According to DFT-r2SCAN, Y16AlSi31 (Fmm2) has a density of 4.18 g/cm³, an energy above competing phases of 92 meV/atom, a cohesive energy of 5.02 eV/atom and a states at Fermi level of 0.55 per eV per atom.
According to DFT-r2SCAN, YCuO3 (Pnma) has a density of 5.92 g/cm³, an energy above competing phases of 31 meV/atom and a cohesive energy of 5.58 eV/atom.
At the DFT-r2SCAN level, CaRu2Ge2 (I4/mmm) shows a density of 7.13 g/cm³, an energy above competing phases of -78 meV/atom, a cohesive energy of 5.05 eV/atom and a states at Fermi level of 0.38 per eV per atom.
At the r2SCAN+rVV10 level, rhombohedral perovskite LaGaO3 shows a density of 7.26 g/cm³ and a cohesive energy of 6.17 eV/atom. When LaGaO3 (perovskite, Pnma) is measured, the density is 7.208 g/cm³ (from unit-cell volume).
At the r2SCAN+rVV10 level, KTlZrS3 (P21/m) shows a density of 4.76 g/cm³, an energy above competing phases of -4 meV/atom and a cohesive energy of 4.54 eV/atom.
At the r2SCAN+U level, BaCu3O4 (Cmmm) shows a density of 5.44 g/cm³ and an energy above competing phases of 9 meV/atom.
At the DFT-r2SCAN level, BaZn (Pm-3m) shows a density of 4.96 g/cm³, an energy above competing phases of 31 meV/atom, a cohesive energy of 1.91 eV/atom and a states at Fermi level of 0.72 per eV per atom.
At the r2SCAN+U level, MgCoP4O12 (C2/c) shows a density of 3.11 g/cm³ and an energy above competing phases of -3 meV/atom.